First-principles data

rutile (titania), Hg substitutional on Ti, net magnetization 1 μB (q = -1), 0 μB (q = -2) by HSE06 (remark: one charge is never the lowest (negative U); depends on the cell's size; the host also self-traps holes; such energies were too low in their lab check) → vertical absorption energy for exciting a valence band electron to the defect at charge -1 1.68 eV